Simulation summary

crystal & space group & system & theory & shortest interatomic distance to Mo at the core [Å] & Löwdin charge on Mo at the dislocation core [e] & separation between the most favourable binding site and the centre of the dislocation core [Å] & excess Voronoi cell volume at its preferred segregation site in the solute-free core [%] \\
\hline
Ta & Im-3m & Mo on Ta's site at the 1/2⟨111⟩ 71° mixed dislocation, Burgers vector 1/2⟨111⟩, line along ⟨111⟩, glide plane (110), one defect per 8.5 Å of line & PBEsol & 2.66 & 0.09 & 3.0 & -4.0 \\